ilmenite-type NiMnO₃ (space group R-3, No. 148) was studied in r2SCAN+U fit to orders, where its spin-wave bandwidth from exchange constants fitted to magnetic orderings equals 77 meV, its θ_CW (fit to energies of magnetic configurations) equals -181 K and its spin-wave stiffness constant from a fit to the energies of magnetic configurations equals 520 meV Å².
orthorhombic LaFeO3 (space group Pnma) was studied in r2SCAN+U fit to orders, where its spin-wave bandwidth from exchange constants fitted to magnetic orderings equals 91 meV, its θ_CW (fit to energies of magnetic configurations) equals -1019 K, its magnon velocity from energy mapping equals 31.1 km/s and its mean-field T_N from exchange constants fitted to magnetic orderings equals 887 K. Experiment gives it a Curie-Weiss temperature of -2000 K (very approximate, Curie-Weiss law poorly obeyed).
Within r2SCAN+U fit to orders, vanadium fluorophosphate (space group C2/c, No. 15) is found to have a spin-wave bandwidth from exchange constants fitted to magnetic orderings of 12 meV, a θ_CW (fit to energies of magnetic configurations) of 13 K and a spin-wave stiffness constant from a fit to the energies of magnetic configurations of 15 meV Å².
Within r2SCAN+U+rVV10 fit to orders, K2NiMnCl6 (space group P4/mmm) is found to have a spin-wave bandwidth from exchange constants fitted to magnetic orderings of 128 meV, a θ_CW (fit to energies of magnetic configurations) of -290 K and a magnon velocity from energy mapping of 16.2 km/s.
Within r2SCAN+U fit to orders, Ac₂NiMnO₆ (space group R-3, No. 148) is found to have a spin-wave bandwidth from exchange constants fitted to magnetic orderings of 245 meV, a θ_CW (fit to energies of magnetic configurations) of 438 K and a spin-wave stiffness constant from a fit to the energies of magnetic configurations of 191 meV Å².
vanadium(III) oxyfluoride (space group P4₁2₁2, No. 92) was studied in r2SCAN+U fit to orders, where its spin-wave bandwidth from exchange constants fitted to magnetic orderings equals 98 meV, its θ_CW (fit to energies of magnetic configurations) equals 225 K and its spin-wave stiffness constant from a fit to the energies of magnetic configurations equals 102 meV Å². As measured, VOF (rutile, P42/mnm) has a Curie-Weiss temperature of -10 K.
KAgNi₂F₆ (space group Pmc2₁, No. 26) was studied in r2SCAN+U fit to orders, where its spin-wave bandwidth from exchange constants fitted to magnetic orderings equals 65 meV, its θ_CW (fit to energies of magnetic configurations) equals -262 K, its magnon velocity from energy mapping equals 22.8 km/s and its mean-field T_N from exchange constants fitted to magnetic orderings equals 252 K.
Within r2SCAN+U fit to orders, tetragonal bismuth cobaltite is found to have a spin-wave bandwidth from exchange constants fitted to magnetic orderings of 72 meV, a θ_CW (fit to energies of magnetic configurations) of -651 K and a magnon velocity from energy mapping of 28.5 km/s.
CsCoO₂ (space group I-42d, No. 122) was studied in r2SCAN+U+rVV10 fit to orders, where its spin-wave bandwidth from exchange constants fitted to magnetic orderings equals 154 meV, its θ_CW (fit to energies of magnetic configurations) equals -1278 K and its magnon velocity from energy mapping equals 53.0 km/s.
Within r2SCAN+U fit to orders, BaCoO2 (space group P3121) is found to have a spin-wave bandwidth from exchange constants fitted to magnetic orderings of 48 meV, a θ_CW (fit to energies of magnetic configurations) of -302 K and a magnon velocity from energy mapping of 16.3 km/s.
Within r2SCAN+U+rVV10 fit to orders, CsCrBrCl2 (space group I4/mcm) is found to have a spin-wave bandwidth from exchange constants fitted to magnetic orderings of 86 meV, a θ_CW (fit to energies of magnetic configurations) of 323 K and a spin-wave stiffness constant from a fit to the energies of magnetic configurations of 166 meV Å².
Within r2SCAN+U fit to orders, thallium manganese fluoride (space group Pm-3m, No. 221) is found to have a spin-wave bandwidth from exchange constants fitted to magnetic orderings of 10 meV, a θ_CW (fit to energies of magnetic configurations) of -106 K, a magnon velocity from energy mapping of 3.6 km/s and a mean-field T_N from exchange constants fitted to magnetic orderings of 94 K. Experiment gives it a Curie-Weiss temperature of -138 K (cubic perovskite, magnetic susceptibility).